Simulation summary

## Ti on Nb(110) in pseudomorphic registry, 3 monolayers
r2SCAN+rVV10 results
workfunction: 4.06 eV
minimum interatomic distance between the first monolayer and substrate Nb: 2.82 Å
absolute Hirshfeld spin moment per atom of the top layer: 1.44 Bohr magnetons
top-layer d-band center, ε_d − E_F: 1.31 eV

## copper in Fm-3m, free-standing 1.57 nm diameter [110] nanowire, 43 atoms per repeat
PBEsol on rescaled r2SCAN geometries results
remark: this method missed its lab check on elements' work functions
WF: 4.67 eV

## H/Ir(111) with 7.9 H atoms nm⁻² adsorbed on the originally clean surface, 0.76 nm² cell
r2SCAN+rVV10 results
remark: this method missed its lab check on level shifts
work function (WF): 5.51 eV
work function change relative to the unmodified surface: -0.13 eV

## RuAl(110) surface carrying 1.0 adsorbed nitrogen atoms per nm², with no adsorbates beforehand, 1.00 nm² cell
rev-vdW-DF2//r2SCAN+rVV10 results
remark: r2SCAN+rVV10 missed its lab check on level shifts; r2SCAN+rVV10's magnetism here may be an artefact
work function (WF): 5.05 eV
work function change relative to the unmodified surface: 0.12 eV

## Mo in Im-3m, free-standing 0.73 nm thick (111) film, 8 atomic layers, with 5.8 F atoms/nm² adsorbed in an ordered layer on the top face
PBEsol on rescaled r2SCAN geometries results
remark: this method missed its lab check on elements' work functions
(Φ_top + Φ_bottom)/2: 4.37 eV

## copper dialuminide in I4/mcm, free-standing 1.35 nm diameter [110] nanowire, 84 atoms per repeat, as Al56Cu28
DFT-r2SCAN results
remark: this method missed its lab check on elements' work functions
WF: 4.26 eV

## cobalt monoaluminide in Pm-3m, free-standing 0.42 nm thick (100) film, 3 atomic layers, both faces Al-terminated
DFT-PBEsol results
remark: this method missed its lab check on elements' work functions
WF: 4.02 eV

## TiN(100) surface carrying 22.4 adsorbed hydrogen atoms per nm², with no adsorbates beforehand, 0.71 nm² cell
r2SCAN+rVV10 results
remark: a rebuilt layer, which a real surface needn't reach
work function (WF): 2.48 eV
work function change relative to the unmodified surface: -0.32 eV

## Al3Sc in Pm-3m, free-standing 1.02 nm thick (100) film, 5 atomic layers, both faces Al-terminated, with 6 Cl atoms/nm² adsorbed in an ordered layer on the top face
PBEsol on rescaled r2SCAN geometries results
remark: this method missed its lab check on elements' work functions
(Φ_top + Φ_bottom)/2: 4.22 eV

## acetylacetonate (acac) adlayer on Ni/Si-terminated NiSi(111), 1.16 nm² cell, acac: acetylacetonate
rev-vdW-DF2 results
φ (coverage 1.7 nm⁻²): 4.31 eV
layer-averaged Bader charge of the adsorbates at a surface density of 1.7 nm⁻²: -2.08 e
φ (coverage 2.6 nm⁻²): 3.79 eV
layer-averaged Bader charge of the adsorbates at a surface density of 2.6 nm⁻²: -2.06 e
φ (coverage 4.3 nm⁻²): 3.32 eV
layer-averaged Bader charge of the adsorbates at a surface density of 4.3 nm⁻²: -1.32 e

## rhodium aluminide in Pm-3m, free-standing 0.58 nm diameter [100] nanowire, 6 atoms per repeat, as Al3Rh3
PBEsol on rescaled r2SCAN geometries results
remark: this method missed its lab check on elements' work functions
WF: 4.11 eV

## CoSi2 in Fm-3m, free-standing 0.6 nm diameter [100] nanowire, 12 atoms per repeat, as Co4Si8
RPBE on rescaled r2SCAN geometries results
remark: this method missed its lab check on elements' work functions; partly reconstructed from the ideal cut
WF: 4.28 eV

## cobalt monosilicide in P213, free-standing 2.41 nm thick (100) film, 44 atomic layers, both faces Co/Si-terminated and cut 0.87 Å above the next Co/Si layer
PBEsol on rescaled r2SCAN geometries results
remark: this method missed its lab check on elements' work functions
WF: 4.61 eV

## EtCp-covered Ru(10-11), 1.59 nm² cell
rev-vdW-DF2 results
φ (coverage 0.6 nm⁻²): 4.54 eV
layer-averaged Bader charge of the adsorbates at a surface density of 0.6 nm⁻²: -0.51 e
φ (coverage 1.3 nm⁻²): 4.03 eV
layer-averaged Bader charge of the adsorbates at a surface density of 1.3 nm⁻²: -0.58 e
φ (coverage 1.9 nm⁻²): 3.78 eV
layer-averaged Bader charge of the adsorbates at a surface density of 1.9 nm⁻²: -0.61 e

## (112) facet of tetragonal WSi2, Si-terminated, with adsorbed (CH3)3CN, 1.24 nm² cell
rev-vdW-DF2 results
φ (coverage 3.2 nm⁻²): 3.14 eV
layer-averaged Bader charge of the adsorbates at a surface density of 3.2 nm⁻²: -1.46 e
φ (coverage 4.0 nm⁻²): 3.38 eV
layer-averaged Bader charge of the adsorbates at a surface density of 4.0 nm⁻²: -1.42 e

## Pd on Rh(111) in pseudomorphic registry, 1 monolayer
r2SCAN+rVV10 results
remark: the slab's magnetism may be an artefact
workfunction: 5.13 eV
minimum interatomic distance between the first monolayer and substrate Rh: 2.74 Å
Bader charge q per atom, first atomic layer: -0.07 e
absolute Hirshfeld spin moment per atom of the top layer: 0.03 Bohr magnetons
top-layer d-band center, ε_d − E_F: -2.26 eV